First-principles data

We ran PET-MAD (a learned potential) on N diffusion via the O-Al-O path around site 19 at a rough SiO₂/Si(001) interface with a net charge of -1 (Al on a Si⁴⁺ site, Si-O-Si bond angles of 142° and 132°) and found that its formation energy E_f with respect to the atom in crystalline silicon and a host of the same charge is 2.86 eV and its migration barrier height ΔEm is 1.46 eV.
When substitutional As on Si site 1 (2 Ti and 3 Si neighbours) in plane 1 of the a-Ti₀.₅₀Si₀.₅₀/Si contact (wide sample 1) is calculated with r²SCAN (VASP, relaxed), the ΔE_seg (bulk reference) is -1.39 eV, the n-SBH change is 0.0238 eV and the dopant-induced volume change is 1.36 Å³.
We ran r²SCAN (our DFT code) on O2 on Pt(111) at +2% strain, with oxygen at 1/2 ML and found that its energy barrier for O₂ dissociation is 1.3 eV, its dissociative adsorption energy of O₂ is -0.622 eV and its work function Φ before O₂ reaches the surface is 6.08 eV.
We ran PET-MAD (a learned potential) on oxygen adsorbed on a single atomic layer of technetium over rhenium on molybdenum (110) subjected to +6% strain and found that its Ead of O at 1/4 ML coverage is -4.84 eV, its differential O chemisorption energy (1/4 → 1/2 ML) is -4.74 eV, its E_ads(O) from 1/2 to 1 ML is -3.72 eV and its perpendicular O–substrate stretch at θ = 1/4 ML is 390 1/cm.
When Si hopping along O-Si⁴⁺-O in amorphous SiO2, model B (around 107: Si-O-Si 143° and 138°) at +8.0% strain is calculated with PET-MAD (a learned potential), the energy change ΔE of the diffusion jump is -2.77 eV and the migration barrier height ΔEm is 0.0760 eV.
We ran r²SCAN (CP2K, relaxed) on the aluminum jump along Si(IV)-O-Si(IV) in amorphous SiO₂ model B (across bridge 27, Si-O-Si bond angle of 137°) and found that its form. energy w.r.t. the atom in c-Si is 2.31 eV and its energy change ΔE of the diffusion jump is 0.225 eV.
We ran DFT (r2SCAN) on Se for Ge in plane 3 (site 3, with 1 Ti, 1 Ge and 2 Si as neighbours) at a contact of amorphous Ti0.62(Si,Ge)0.38 on Si0.5Ge0.5, sample 3 and found that its dopant-induced volume change is 0.783 Å³, its residual energy E_res after removing the dopant is 0.00025 eV and its absolute value of the volume change that persists after the dopant is removed is 0.21 Å³.
When N hopping along O-Si⁴⁺-O in amorphous SiO2, model A (around 2: Si-O-Si 119° and 171°) is calculated with hybrid DFT (HSE06), the energy change ΔE of the diffusion jump is -0.0593 eV and the migration barrier height ΔEm is 2.69 eV.